## tetragonal MgLa2O4 [I4/mmm], +1.6% biaxial strain in the (001) plane, other dimensions held
LDA (VWN) results
mean electron mass: 0.58 electron masses

## orthorhombic VWC2 [Pmm2]
LAK results
volume: 10 Å³ per atom

## orthorhombic MgPtTiO4 [Imma], -2% uniaxial strain along [001]
rSCAN results
computed smallest direct gap: 0.229 eV

## rhombohedral dialuminum triselenide [R3]
GLLB-SC results
mean electron mass: 0.22 electron masses